## Cu₂CdSiO₄ (Pc, monoclinic)
r2SCAN meta-GGA results
free energy of adsorbed OH: -0.12 eV
overpotential of oxygen evolution: 0.87 V
free energy of the step from OH to O: 1.81 eV
distance from 1.6 eV of the free energy of the step from OH to O: 0.21 eV

## Ag8Ga7RhO16 (R-3m), (01-12) surface
r2SCAN meta-GGA results
surface energy: 0.88 J/m²

## Y6ZnBi2 (P-62m)
r2SCAN meta-GGA results
largest atomic moment: 0.51 μB
magnetisation: 0.27 T
size of the spin polarisation at Fermi level: 49 %
lead of parallel spins over the best other order: 26 meV per magnetic atom

## ScVO4 (P-1)
r2SCAN+U results
shear modulus: 38 GPa
Young's modulus: 99 GPa

## PbZr4S8 (R-3m), neutral S vacancy
r2SCAN meta-GGA results
change of the net moment by a vacancy: 0.00 μB

## CeRu₂B₂ (111) (Fddd, orthorhombic)
r2SCAN meta-GGA results
work function: 3.02 eV

## TiPt₇ (112) (I4/mmm, tetragonal)
r2SCAN meta-GGA results
work function: 4.98 eV

## CsSnS3 (P-1)
r2SCAN meta-GGA results
net magnetic moment: 0.00 μB per atom

## ordered CdTe₀.₅S₀.₅ (R3m, rhombohedral)
r2SCAN+rVV10 results
formation energy: -0.60 eV per atom

## ZnIn₂S₄ (I4̄, tetragonal)
r2SCAN meta-GGA results
formation energy: -0.82 eV per atom

## Ga₂SnTe (I4̄2d, tetragonal)
r2SCAN meta-GGA results
net magnetic moment: 0.00 μB per atom

## Ca₂₄Mg₇SnO₃₂ (Fmmm, orthorhombic)
r2SCAN0 results
net magnetic moment: 0.00 μB per atom

## MnFeGa₂ (I4/mmm, tetragonal)
r2SCAN meta-GGA results
shear modulus: 55 GPa
Young's modulus: 143 GPa

## Co₃InN (310) (Pm3̄m, cubic)
r2SCAN meta-GGA results
work function: 4.28 eV

## V₁₆Se₁₅I (Cm, monoclinic)
r2SCAN meta-GGA results
density: 5.86 g/cm³
energy above competing phases: 67 meV/atom
cohesive energy: 4.53 eV/atom
states at Fermi level: 0.34 per eV per atom

## Sr2(O2)F2 (C2/m)
an optimally tuned hybrid (PBE-based) results
tuned share of exact exchange at short range: 38.3 %
spread of the Wannier function that it's tuned on: 1.99 Å²

## bixbyite Lu₂O₃, interstitial H atom (Hᵢ)
r2SCAN meta-GGA results
binding energy of one added H atom: -2.16 eV
volume that one added H atom takes up: 1.3 Å³
change of the cell's net moment with one H atom added: 1 μB

## Hf5O2 (C2/c), (22-1) surface
r2SCAN meta-GGA results
surface energy: 1.95 J/m²

## Au₃Sb(NO₂)₄(NO₃)₁₆ (P1̄, triclinic)
HSE06+D3 results
calculated band gap with spin-orbit coupling: 3.26 eV
density: 2.94 g/cm³
energy above competing phases: 19 meV/atom

## wurtzite GaN (P6₃mc, hexagonal)
r2SCAN+rVV10 results
density-of-states mass of the electrons: 0.19 mₑ
density-of-states mass of the holes: 2.41 mₑ
electrons' least distance to the next band, among the states near their edge: 2.40 eV
electron mass in the lightest direction: 0.18 mₑ
electron mass in the heaviest direction: 0.20 mₑ
distance from the electrons' edge to the other spin's: 0.00 eV
expt.: electron mass 0.2 m_e (wurtzite, at band edge)

## AgGeSiP3 (Cc)
r2SCAN meta-GGA results
electronic permittivity by r2SCAN: 14.98

## MoRhSi (Pnma), (210) surface
r2SCAN meta-GGA results
work function: 4.77 eV

## PtTi₃N₂ (101̄0) (P6₃/mmc, hexagonal)
r2SCAN meta-GGA results
surface energy: 1.74 J/m²

## Pd₄AlSi (Pmc2₁, orthorhombic)
r2SCAN meta-GGA results
shear modulus: 48 GPa
Young's modulus: 132 GPa

## CrRh₆Ga₅ (Cmmm, orthorhombic)
r2SCAN meta-GGA results
volume: 13.6 Å³ per atom

## monoclinic Ag₃VO₄ (111̄)
band alignment (HSE06, as a correction to r2SCAN) results
remark: about 0.6 eV more on a face of like energy
barrier for electrons from cubic SiC by HSE06: 0.11 eV

## Be₈Cd₈Ge₁₆SbP₃₁ (110) (P1, triclinic)
r2SCAN meta-GGA results
remark: may be polar
surface energy: 0.88 J/m²

## Co₄Ni₅ (I4/mmm, tetragonal)
r2SCAN meta-GGA results
formation energy: 0.00 eV per atom

## LaMg₆Ga₂ (P4/mmm, tetragonal)
r2SCAN meta-GGA results
shear modulus: 34 GPa
Young's modulus: 84 GPa

## CuCrAs₂Se₆ (001) (C2, monoclinic)
r2SCAN+rVV10 results
ionization potential: 5.32 eV

## chalcopyrite CdGeAs₂ (I4̄2d, tetragonal)
r2SCAN+rVV10 results
elongation of the equilibrium shape: 1
flatness of the equilibrium shape: 1.03
share of the equilibrium shape on its main form of face: 40 %
mean surface energy of the equilibrium shape: 0.73 J/m²
formation energy of a 5 nm particle: 0.011 eV per atom
sphericity of the equilibrium shape: 0.95

## KGa(SO₄)₂ (112̄) (C2/m, monoclinic)
r2SCAN meta-GGA results
surface energy: 0.37 J/m²